First-principles data

When the PdCo₂ (101̄0) surface in P3̄m1, no. 164 (11.4 Å film) is calculated with DFT-PBE, the net magnetization is 1.29 μB/atom.
We ran SevenNet-0 (machine-learned potential) on a neutral Si vacancy (V_Si) (next to 6 Co, 1 Ni and 6 Si) in Co₃NiSi₄ in R3, no. 146 (32-atom cell, from the pure elements) and found that its defect formation enthalpy ΔH_f is 1.22 eV.